Hg5S4Se (I4/mmm) / HISS / N(E) within ~0.2 eV of EF 0.212 states/eV per atom
Sc6Sn2O (Fm-3m) / r2SCAN / N(E) within ~0.2 eV of EF 1.230 states/eV per atom
Rh2AgCu3 (P4/mmm), fixed Rh2AgZn3 cell / AM05 / N(E) within ~0.2 eV of EF 1.096 states/eV per atom / spin polarization near the Fermi level -14.65 % / highest spin magnetic moment among all atomic sites 0.550 Bohr magnetons
TaTiSi (I4/mmm) / HISS / N(E) within ~0.2 eV of EF 0.354 states/eV per atom
ScYPt2 (P4/mmm) / PBEsol / N(E) within ~0.2 eV of EF 0.612 states/eV per atom / mean magnitude of the group velocity on the Fermi surface 6.292 10⁵ m/s / Hill-averaged shear modulus GH 41.02 GPa / modulus of elasticity (Hill average) 111.8 GPa / elastic stiffness constant C11 174.6 GPa / elastic stiffness constant C12 110.4 GPa
rock-salt TiN / r2SCAN / N(E) within ~0.2 eV of EF 0.407 states/eV per atom / mean magnitude of the group velocity on the Fermi surface 7.308 10⁵ m/s / Hill-averaged shear modulus GH 197.8 GPa / modulus of elasticity (Hill average) 485.0 GPa / elastic stiffness constant C11 611.0 GPa / elastic stiffness constant C12 136.6 GPa; vs experiment: shear modulus 192 GPa (cubic), Young's modulus 440 GPa, C11 625 GPa (cubic), C12 165 GPa (cubic)
Zr2Pd2LiAg (Amm2) / WC / N(E) within ~0.2 eV of EF 0.610 states/eV per atom
Mo2Ru3Al (Cmmm), fixed Nb2Ru3Al cell / r²SCAN+SOC / N(E) within ~0.2 eV of EF 0.878 states/eV per atom
base-centered orthorhombic (BCO) NiTi, (001) biaxial strain, ε∥ = -1.5%, ε⊥ = 0 / WC / N(E) within ~0.2 eV of EF 0.670 states/eV per atom / mean magnitude of the group velocity on the Fermi surface 2.150 10⁵ m/s
ordered Sn1.5Si1.5Pb (P3m1), fixed Sn3Ge2Si3 cell / r2SCAN / N(E) within ~0.2 eV of EF 0.113 states/eV per atom
CoPdNi4 (P3m1) / r²SCAN+rVV10 / N(E) within ~0.2 eV of EF 1.134 states/eV per atom / spin polarization near the Fermi level -72.82 % / highest spin magnetic moment among all atomic sites 2.021 Bohr magnetons
Au2SiSb (R3m), fixed Au2GaSb cell / HSE06 / N(E) within ~0.2 eV of EF 0.411 states/eV per atom / mean magnitude of the group velocity on the Fermi surface 9.780 10⁵ m/s
TaWIr6 (P4/mmm) / mBEEF / N(E) within ~0.2 eV of EF 0.380 states/eV per atom
TaNb2Ru (F-43m) / PBEsol / N(E) within ~0.2 eV of EF 0.587 states/eV per atom / mean magnitude of the group velocity on the Fermi surface 5.103 10⁵ m/s / Hill-averaged shear modulus GH 96.95 GPa / modulus of elasticity (Hill average) 255.1 GPa / elastic stiffness constant C11 402.8 GPa / elastic stiffness constant C12 144.7 GPa
Sc4IrAu (P4/mmm), fixed Ti4IrAu cell / PBEsol / N(E) within ~0.2 eV of EF 0.616 states/eV per atom / spin polarization near the Fermi level -9.13 % / highest spin magnetic moment among all atomic sites 0.573 Bohr magnetons
Zr2Cu2Ag2InAl (P-4m2), fixed Zr2Pd2Ag2InAl cell / PBEsol / N(E) within ~0.2 eV of EF 0.364 states/eV per atom
Pt3TeS2Se3 (Cm), -1% axial strain in the [010] direction / r²SCAN+D3(BJ) / N(E) within ~0.2 eV of EF 0.077 states/eV per atom / E_strain 0.776 meV/atom / uniaxial stress (tension positive) -1.230 GPa
CoPt (P4/nmm), fixed RuPt cell / LDA+SOC / N(E) within ~0.2 eV of EF 1.140 states/eV per atom / highest spin magnetic moment among all atomic sites 1.797 Bohr magnetons / largest single-atom μ_orb (magnitude) 0.075 Bohr magnetons; vs experiment: unstrained CoPt (CuAuI type, P4/mmm): ordered moment 1.6 μB (for Co, atomically ordered)
Zr2Bi (I4/mmm) / r2SCAN / N(E) within ~0.2 eV of EF 0.712 states/eV per atom
NiCu3 (I4/mmm) / MS-B86bl / N(E) within ~0.2 eV of EF 0.458 states/eV per atom / mean magnitude of the group velocity on the Fermi surface 5.464 10⁵ m/s
BaPdNiAl (R3m) / HSE06 / N(E) within ~0.2 eV of EF 0.381 states/eV per atom / mean magnitude of the group velocity on the Fermi surface 5.370 10⁵ m/s
TiPtAl2 (Fm-3m) / PBEsol / N(E) within ~0.2 eV of EF 0.704 states/eV per atom / mean magnitude of the group velocity on the Fermi surface 2.750 10⁵ m/s / spin polarization near the Fermi level 64.13 % / Hill-averaged shear modulus GH 58.88 GPa / modulus of elasticity (Hill average) 156.5 GPa / elastic stiffness constant C11 198.2 GPa
MoPt2 (Immm), (100) biaxial strain, ε∥ = +1.6%, ε⊥ = 0 / r²SCAN+SOC / N(E) within ~0.2 eV of EF 0.629 states/eV per atom / mean magnitude of the group velocity on the Fermi surface 4.897 10⁵ m/s / E_strain 16.14 meV/atom / average in-plane stress (tensile positive) 10.21 GPa
ScSnO2 (R-3m) / rSCAN / N(E) within ~0.2 eV of EF 0.098 states/eV per atom